Computed values

We ran HSE06 on LaIrSbO6 (P312) and found that its net magnetic moment μ is 0.1 μB/atom.
When the (100) surface of TiVGe (Pnma) (6.6 Å film) is calculated with r2SCAN (remark: doubtful: the cells may be in different spin or electronic states, so their differences needn't come from the stated change), the net magnetic moment μ is 0.4 μB/atom.